an As dangling bond (backed by two Ga and one As) with added H near the interface of Al2O3 on As-terminated GaAs(001), 1.2 Å into the GaAs from interface 2, the lower As-terminated (001) face of GaAs against Al2O3 by HISS (remark: one site in one model; a lower structure may be missing; not checked against measurements) => passivation reaction energy relative to H2 molecules, with the Fermi level at GaAs midgap (negative if exothermic) 0.42 eV
interstitial B at the Σ11 (113)[1-10] symmetric tilt grain boundary in fluorite CoSi2, 1.07 solute atoms per nm² by PBEsol + Landauer transport (remark: the same calculation in r2SCAN missed its lab check on pure metals' clean boundaries; may not be converged) => additional specific resistance due to the solute 0.37 fΩ m², Sharvin-corrected specific resistance 2.24 fΩ m², R̄ 64.5 %, Landauer–Büttiker conductance per unit area 0.2877 ×10¹⁵ S/m²
amorphous 1:1:2 indium-gallium-zinc oxide, O atom (bonded to 1 In and 2 Zn; 2.95 Å from the defect) at interstitial H (charge -1; as H on metal; nearest metals Zn at 1.7 Å, In at 1.9 Å, Zn at 3.2 Å, Ga at 3.3 Å and Ga at 3.3 Å) by HSE06 on r2SCAN geometries (remark: such values missed their lab check; a learned potential made the glass; usually not the lowest form at this charge) => C_Q (e²qQ/h) of ¹⁷O 3.86 MHz
a-BN (sp²), reaction B-N + H2 → B-H + H-N of one molecule with one B-N bond, lowest obtained in a survey of bonds of the same type by rev-vdW-DF2 on r2SCAN+rVV10 geometries (remark: the same calculation in r2SCAN+rVV10 missed its lab check on reaction energies; the glass is a bond-switching model) => product-state energy with the free molecule plus empty glass as the zero of energy (negative = more stable) -2.36 eV
amorphous In-Ga-Zn oxide (In:Ga:Zn = 5:1:6), O vacancy (charge +1; the missing O was bonded to 1 In and 3 Zn; nearest metals Zn at 1.8 Å, In at 2.0 Å, Zn at 2.5 Å, Zn at 2.8 Å and Zn at 3.7 Å) by r2SCAN (remark: not checked against measurements; a learned potential made the glass; it may ionize in a larger cell; this form is never the stable one in HSE06) => square root of the second central moment of the full EPR spectrum due to In, Ga and H hyperfine interactions 273.2 mT, standard deviation of the full EPR spectrum due to In, Ga and H hyperfine splittings excluding the largest-contributing nucleus 11.2 mT, fractional spin participation ratio in a supercell of approximately 160 atoms 0.048
isolated neutral Ga–Re atom pair, lowest-energy spin-unrestricted solution found by scalar-relativistic MP2 (remark: unlike r2SCAN's) => number of unpaired electrons (n_α − n_β) at r = 1.2 Å 0.00
amorphous oxide of In and Ga in the atomic ratio 1:1, O atom (neighbours Ga at 1.87 Å (which has 3 O), Ga at 1.94 Å (4 O), In at 2.04 Å (4 O); 2.58 Å from the defect) at an O vacancy (charge +1; the missing O was bonded to 1 In and 2 Ga; nearest metals Ga at 1.8 Å, Ga at 1.9 Å, In at 2.3 Å, In at 3.5 Å and Ga at 3.6 Å) by HSE06 on r2SCAN geometries (remark: not checked against measurements; a learned potential made the glass; this form is never the stable one in HSE06) => ¹⁷O Fermi contact term -56.5 MHz, principal ¹⁷O hyperfine coupling constant of smallest magnitude -45.2 MHz, intermediate-magnitude ¹⁷O A-tensor principal component -45.5 MHz, ¹⁷O hyperfine tensor eigenvalue of greatest magnitude -78.7 MHz
otherwise H-passivated Si(001)-(2×1) surface, band of the antisymmetric Si-H stretch of SiH3 bonded to Ge (2 modes per cell) at the reacting site after the step Si2H6(g) → SiH3* + SiH3* (at neighbouring atoms of two dimers in one row (bare Si and bare Ge)), computational cell 2.4 nm² in area by r2SCAN+rVV10 (remark: not checked against measurements; this method's intensities are noisy on Si and Ge, and weak ones by twofold or more; the product may have lower forms) => IR band intensity per simulation cell (electric field along the surface normal) 2.9 km/mol